Simulation summary

[LAK on r2SCAN geometries] a-InGaZnO4 model prepared by cooling at 3 K/ps, O atom (bonded to 2 In, 1 Ga and 1 Zn; 3.86 Å from the defect) (the lower in coupling of 2 such) at interstitial H (charge +1; as a hydroxyl; nearest metals Ga at 2.3 Å, Ga at 2.4 Å, In at 2.6 Å, Ga at 3.0 Å and Ga at 3.0 Å) (remark: such values missed their lab check; a learned potential made the glass): C_Q (e²qQ/h) of ¹⁷O = -2.48 MHz